First-principles data

ScAuIn (P-62m, No. 189)
functional: SevenNet-0 (machine-learned potential)
lowest optical phonon frequency at Γ (imaginary shown as negative): 33.07 1/cm

Ni2Ag2In5Bi (P3m1, No. 156), -3% (0001) biaxial strain
functional: HSE06
remark: doubtful
DOS near EF (about ±0.2 eV): 0.379 states/eV per atom
strain energy: 11.72 meV per atom

ZrPt8 (I4/mmm, No. 139)
functional: r2SCAN
DOS near EF (about ±0.2 eV): 0.891 states/eV per atom

Sn7C (Pm)
functional: r2SCAN
DOS near EF (about ±0.2 eV): 0.208 states/eV per atom

PdTeO3 (P21/m, No. 11), +1% (001) biaxial strain
functional: GW (G₀W₀@r²SCAN)
absorption edge at α = 10 μm⁻¹: 3.076 eV
R(589 nm): 17.84 %
real part of the complex refractive index at 589 nm: 2.463
extinction coefficient at 589 nm: 0.001
real part of the complex refractive index at 193 nm: 2.184
extinction coefficient at 193 nm: 1.138

La2LuSn2 (Immm, No. 71)
functional: HSE06
cell volume per atom: 31.7 Å³ per atom

Al3Cu3SeS5 (P31m)
functional: PET-OMat-S (machine-learned potential)
lowest optical phonon frequency at Γ (imaginary shown as negative): 49.32 1/cm

Hf5Ti3Ta6 (Pm)
functional: HSE06
DOS near EF (about ±0.4 eV): 0.811 states/eV per atom

Y12AlSn3 (P4/mmm, No. 123), applied [110]–[001] shear of +2.25%
functional: MACE-MPA-0 (machine-learned potential)
strain energy: 1.720 meV per atom
σ_shear: 0.860 GPa

CaYAg2Ga4 (Amm2, No. 38)
functional: LAK
DOS near EF (about ±0.2 eV): 0.292 states/eV per atom

GaAl4N5 (I4/m, No. 87), -1.5% uniaxial deformation along [100]
functional: HSE06
electron effective mass: 0.39 m_0

GaAl3P3As (R3m)
functional: GFN1-xTB (tight binding)
cell volume per atom: 21.7 Å³ per atom